With r2SCAN ΔSCF on r2SCAN+rVV10 geometries, we obtain for a surface O atom (bonded to C and Si; 1.3 Å below the surface's top heavy atom; one of 4 alike) of α-cristobalite SiO$_{2}$(101) slab carrying 4.9 OCH$_{3}$ per nm² of surface (remark: its lab check passed, but had no case like this) an O 1s BE (vs. E$_{vac}$, one-point calibration to experiment) of 537.11 eV, a ΔBE(O 1s) vs. the substrate peak of 0.26 eV, an O 1s XPS shift due to initial-state effects, measured from the substrate's own peak of 0.04 eV and an O 1s XPS shift due to final-state effects, measured from the substrate's own peak of 0.22 eV.